compound	space group	method	remark	result
CuAu-ordered In₀.₅Ga₀.₅Sb	-	GGA-PBEsol	doubtful	modulus of rigidity (Hill average) 23.06 GPa; Young's modulus (Voigt–Reuss–Hill average) 59.62 GPa; single-crystal elastic constant C11 79.26 GPa; single-crystal elastic constant C12 27.75 GPa; single-crystal elastic constant C13 36.57 GPa; single-crystal elastic constant C33 71.67 GPa
NiFe₅Mn₂	Amm2	PET-OMat-S (machine-learned potential)	-	modulus of rigidity (Hill average) 64.53 GPa; Young's modulus (Voigt–Reuss–Hill average) 171.0 GPa
ordered Mg₀.₇₅Zn₀.₂₅O	C2/m	rigid-ion Morse (force field)	-	modulus of rigidity (Hill average) 103.6 GPa; Young's modulus (Voigt–Reuss–Hill average) 259.2 GPa
Sc2ZrSiO7	Cm	SevenNet-l3i5 (machine-learned potential)	-	modulus of rigidity (Hill average) 36.60 GPa; Young's modulus (Voigt–Reuss–Hill average) 99.23 GPa; Poisson's ratio (Voigt–Reuss–Hill average) 0.356; isotropic aggregate VP 6.751 km s⁻¹; isotropic aggregate VS 3.194 km s⁻¹; θD^el 449.2 K
Sc2Ta2Al3	P6/mmm	PET-OMat-S (machine-learned potential)	-	modulus of rigidity (Hill average) 79.31 GPa; Young's modulus (Voigt–Reuss–Hill average) 191.0 GPa; single-crystal elastic constant C11 214.7 GPa; single-crystal elastic constant C12 61.45 GPa; single-crystal elastic constant C13 37.75 GPa; single-crystal elastic constant C33 265.4 GPa
ZrGeSi₄N₈	Pm	GFN1-xTB (tight binding)	doubtful: the cell is unstable against strain in DFT	modulus of rigidity (Hill average) 48.81 GPa; Young's modulus (Voigt–Reuss–Hill average) 129.7 GPa; Poisson's ratio (Voigt–Reuss–Hill average) 0.329; isotropic aggregate VP 7.051 km s⁻¹; isotropic aggregate VS 3.562 km s⁻¹; θD^el 519.7 K
SnMnS₂	C2/m	PET-OMat-S (machine-learned potential)	-	modulus of rigidity (Hill average) 28.47 GPa; Young's modulus (Voigt–Reuss–Hill average) 74.28 GPa; Poisson's ratio (Voigt–Reuss–Hill average) 0.305; isotropic aggregate VP 4.633 km s⁻¹; isotropic aggregate VS 2.456 km s⁻¹; θD^el 296.6 K
Al4As3P	P3m1	SevenNet-l3i5+D3(BJ) (machine-learned potential)	-	modulus of rigidity (Hill average) 32.08 GPa; Young's modulus (Voigt–Reuss–Hill average) 84.80 GPa; single-crystal elastic constant C11 127.7 GPa; single-crystal elastic constant C12 63.68 GPa; single-crystal elastic constant C13 47.01 GPa; single-crystal elastic constant C33 142.4 GPa
Ni₆TiGe₃Si₃	P6̄m2	PET-OMat-S (machine-learned potential)	-	modulus of rigidity (Hill average) 73.65 GPa; Young's modulus (Voigt–Reuss–Hill average) 191.1 GPa; single-crystal elastic constant C11 224.1 GPa; single-crystal elastic constant C12 108.5 GPa; single-crystal elastic constant C13 107.6 GPa; single-crystal elastic constant C33 343.4 GPa
ordered Mg₀.₅Zn₀.₅Cl₂	C2/m	PBE+D3(BJ)	-	modulus of rigidity (Hill average) 12.00 GPa; Young's modulus (Voigt–Reuss–Hill average) 30.64 GPa; Poisson's ratio (Voigt–Reuss–Hill average) 0.277
PbSi4Ge5	I-4m2	GFN1-xTB (tight binding)	-	modulus of rigidity (Hill average) 30.95 GPa; Young's modulus (Voigt–Reuss–Hill average) 80.79 GPa; single-crystal elastic constant C11 116.1 GPa; single-crystal elastic constant C12 36.28 GPa; single-crystal elastic constant C13 53.98 GPa
HfRh3	Pm-3m	PET-OMat-S (machine-learned potential)	-	modulus of rigidity (Hill average) 107.0 GPa; Young's modulus (Voigt–Reuss–Hill average) 276.0 GPa; single-crystal elastic constant C11 310.5 GPa; single-crystal elastic constant C12 172.1 GPa; single-crystal elastic constant C44 143.4 GPa; Poisson's ratio (Voigt–Reuss–Hill average) 0.289